Simulation summary

| compound | symmetry | method | result |
|---|---|---|---|
| monoclinic Sr₂GeCl₆ | P2₁/c | HSE06 | computed minimum vertical gap between the valence and conduction bands 4.67 eV; computed Eg (with SOC) 4.55 eV |
| triclinic C₅H₉CuNO₅ | P-1 | HSE06 | computed minimum vertical gap between the valence and conduction bands 3.72 eV |
| triclinic C₈H₆Br₄ | P-1 | HSE06 | computed minimum vertical gap between the valence and conduction bands 4.06 eV; computed Eg (with SOC) 3.87 eV |
| triclinic C₂₈H₁₀F₁₀ | P-1 | HSE06 | computed minimum vertical gap between the valence and conduction bands 3.23 eV; computed Eg (with SOC) 3.20 eV |
| orthorhombic LiMgAsO₄ | Pnma | HSE06 | computed minimum vertical gap between the valence and conduction bands 5.79 eV; computed Eg (with SOC) 5.79 eV |
| monoclinic BaAgNbS₄ | P2₁/m | HSE06 | computed minimum vertical gap between the valence and conduction bands 2.77 eV; computed Eg (with SOC) 2.62 eV |
| UTiCl6 | C2/m | HSE06 | computed minimum vertical gap between the valence and conduction bands 0.96 eV |
| orthorhombic In₂HfO₅ | Pnma | HSE06 | computed minimum vertical gap between the valence and conduction bands 3.17 eV; computed Eg (with SOC) 3.12 eV; computed smallest direct gap including spin–orbit coupling (SOC) 3.16 eV |